DFT results

At the PET-MAD-S 1.6 (machine-learned potential) level, ordered Hf0.5Ti0.5N (#164) shows a formation energy from the elements of -1.93 eV atom⁻¹.
According to r2SCAN meta-GGA, Sn4Ge2STe5 (#156) has a lattice parameter a of 4.315 Å and a c-axis lattice parameter of 22.44 Å.
At the HSE06 hybrid DFT level, Zr substituting for Ca in CaAg2 (Imma) (1 in 8) shows an electronic density of states near the Fermi level (within about 0.4 eV) of 0.461 states/eV per atom.
At the HSE06 hybrid DFT level, Ni substituting for Pt (site 2 of 4) in CaY3Pt8 (P3m1) (1 in 24) shows an electronic density of states near the Fermi level (within about 0.4 eV) of 0.448 states/eV per atom.
According to r2SCAN meta-GGA, a (10-10) film of SnAs (about 10 Å thick, with Au for the outermost As) (remark: doubtful) has an electronic density of states near the Fermi level (within about 0.2 eV) of 0.262 states/eV per atom.
At the PET-OMAD-S (machine-learned potential) level, In2STe2 (100) (#44) (6.5 Å thick film) shows a surface energy γ of 0.39 J m⁻².
According to r2SCAN meta-GGA, FrK2CrO4 (100) (#121) (12.7 Å thick film) has a maximum local spin moment of 0.831 Bohr magnetons.
At the r²SCAN+SOC level, BaPdSiGe2 (#107) (remark: doubtful: it includes the strain energy of another functional's geometry) shows a formation energy from the elements of -0.55 eV atom⁻¹.
At the HISS level, a neutral native Pt interstitial (Pt_i) in CaPt2GeSi (#129) (30-atom host supercell) shows an electronic density of states near the Fermi level (within about 0.4 eV) of 0.297 states/eV per atom.
According to SOGGA, a neutral Cl vacancy in a sheet of ZrCl (36-atom cell, Zr-rich) (remark: doubtful: it includes the strain energy of another functional's geometry) has an E_f of 1.11 eV.
At the HISS level, the (010) surface of Y3Ni2Si2 (Immm) (10.1 Å film) (remark: doubtful: it includes the strain energy of another functional's geometry) shows a surface energy γ of 1.66 J m⁻².
According to GGA-PBEsol, a neutral Mg-on-Cd antisite (Mg_Cd) (site 2 of 2) in ordered Mg0.375Cd0.25Zn0.375S (#6) (32-atom host supercell) has a computed widest gap in the density of states around EF of 1.985 eV and a computed HOMO-LUMO gap of 1.985 eV.
According to rVV10, 1T-VS2 has an electronic density of states near the Fermi level (within about 0.4 eV) of 0.631 states/eV per atom, an electron spin polarization in an energy window around EF of 9.84 % and a maximum local spin moment of 0.561 Bohr magnetons.
According to r2SCAN meta-GGA, BaCuCoF6 (100) (#5) (11.2 Å thick film) (remark: doubtful: it includes the strain energy of another functional's geometry) has a surface energy γ of 0.44 J m⁻².
According to HISS, Ti4Ru5Sn (110) (#123) (6.5 Å thick film) has a work function φ of 4.68 eV.
According to GGA-PBEsol, RbMgRhCl6 (P312) (remark: doubtful) has a directionally averaged hole effective mass (harmonic mean) of 4.248 m_e.